Calculations on CaInLiZr (space group F4̄3m, No. 216) with r2SCAN yield an electronic density of states near the Fermi level (within about 0.2 eV) of 0.720 states/eV per atom and a ⟨vF⟩ of 2.412 10⁵ m/s.

With SCAN, we obtain for CaSe₅Zn₄ (space group I4̄m2, No. 119) a computed electronic band gap of 1.77 eV.

Calculations on BaGaSnZn₂ (space group I4mm, No. 107) with PBEsol (remark: without LO-TO splitting) yield a maximum zone-center phonon frequency (no LO-TO splitting) of 170 cm^-1.

Calculations on CuMgSc₂ (space group P4/mmm, No. 123) with r2SCAN yield a ΔHf of -0.17 eV per atom.

Calculations on AsCuRb₅Sb (space group R3m, No. 160) with PBEsol yield a ΔHf of -0.30 eV per atom.

With PBEsol, we obtain for CsS₂V (space group C2/c, No. 15) (-2% uniaxial deformation along [010]) an average volume per atom of 28.6 A^3/atom.

With HSE06, we obtain for As₂B₃GaSb₂ (space group Cm, No. 8) (+2% axial strain along [010] at fixed cross-section) a computed minimum direct band gap of 0.716 eV.

Calculations on Al₄Cu₅Ta (space group P4/mmm, No. 123) with AM05 yield a ΔHf of -0.16 eV per atom.

With HSE06, we obtain for SrC2 (space group C2/m) (on the lattice of CaC2) an avg. NN distance rNN of 1.696 Å and a ⟨d⟩ from the Sr site to its 9 NNs of 2.726 Å.

Calculations on B₂NP (space group I4̄2d, No. 122) (-1% uniaxial deformation along [100]) with r2SCAN (remark: without LO-TO splitting) yield a maximum zone-center phonon frequency (no LO-TO splitting) of 940 cm^-1.

Calculations on Mn₂V (space group C2/m, No. 12) (using the VMo₂ cell parameters) with r2SCAN (remark: doubtful) yield a wavenumber of the lowest-lying optical phonon at the Brillouin zone centre (negative if imaginary) of 100.1 cm^-1.

With r2SCAN, we obtain for AgMgPt₆ (space group Fm3̄m, No. 225) (remark: doubtful) an electronic density of states near the Fermi level (within about 0.2 eV) of 0.774 states/eV per atom.